- tin monoselenide (SnSe) [Cmcm, no. 63]: HSEsol formation energy -0.44 eV/atom [experiment: formation enthalpy = -94.5 kJ/mol, or -0.49 eV/atom (β, 298 K)]
- MgMn3Te4 [I-42m]: r2SCAN+rVV10 formation energy -0.63 eV/atom
- AuTlAs (gold thallium arsenide) [P2<sub>1</sub>/c, no. 14]: r2SCAN+rVV10 formation energy -0.06 eV/atom
- tetragonal potassium hexachlorostannate(IV): PBE formation energy -1.50 eV/atom [experiment: K2SnCl6 (Fm-3m): formation enthalpy = -1518 kJ/mol, or -1.748 eV/atom (single crystal, 298 K)]
- LuAgSe2 [P212121]: r2SCAN+rVV10 formation energy -1.35 eV/atom
- TiFeGe (titanium iron germanide) [Pnma, no. 62]: r2SCAN formation energy -0.51 eV/atom
- BaCdSi<sub>4</sub>S<sub>10</sub> [I-4, no. 82]: r2SCAN+rVV10 formation energy -0.97 eV/atom
- Cs<sub>3</sub>Mo<sub>2</sub>HBr<sub>8</sub> [Cm, no. 8]: r2SCAN+U+rVV10 formation energy -1.32 eV/atom
- Mg<sub>3</sub>V<sub>5</sub>O<sub>8</sub> (magnesium vanadium oxide) [C222, no. 21]: r2SCAN+U formation energy -2.46 eV/atom
- Ba2NbN3 [Cmc21]: r2SCAN formation energy -1.22 eV/atom
- Cs7PdP [Cmcm]: r2SCAN formation energy -0.14 eV/atom
- SCl4 [I-43m]: r2SCAN+D4 formation energy -0.31 eV/atom
- Cs2NbTe3 [C2/m]: PBE formation energy -0.80 eV/atom
- MnRuO<sub>4</sub> (manganese ruthenium oxide) [I4<sub>1</sub>/a, no. 88]: r2SCAN+U formation energy -1.57 eV/atom
- GdPt<sub>2</sub>Ge<sub>2</sub> (gadolinium platinum germanide) [P2<sub>1</sub>/c, no. 14]: r2SCAN formation energy -0.95 eV/atom
- CsBaBr<sub>3</sub> (cesium barium bromide) [Cmcm, no. 63]: PBE formation energy -2.07 eV/atom
- Rb<sub>2</sub>CoSe<sub>2</sub> (rubidium cobalt selenide) [Ibam, no. 72]: r2SCAN+rVV10 formation energy -0.98 eV/atom
- Ba2OTe [P4/nmm]: HSEsol formation energy -2.40 eV/atom
- Cs<sub>2</sub>Fe(SO<sub>4</sub>)<sub>2</sub> [C2/m, no. 12]: r2SCAN formation energy -1.75 eV/atom
- uranium oxysulphide (UOS) [P4/nmm, no. 129]: r2SCAN+rVV10 formation energy -2.82 eV/atom
- K<sub>3</sub>Rh<sub>6</sub>Ge<sub>2</sub>Sb<sub>4</sub> [I4/mmm, no. 139]: r2SCAN+rVV10 formation energy -0.53 eV/atom
- Hf5WOs4 [P4/mmm]: PBE formation energy -0.49 eV/atom
- barium nickel tungstate (Ba<sub>2</sub>NiWO<sub>6</sub>) [P-3m1, no. 164]: r2SCAN+U formation energy -2.48 eV/atom
- NaMnP (sodium manganese phosphide) [Pnma, no. 62]: r2SCAN+rVV10 formation energy -0.62 eV/atom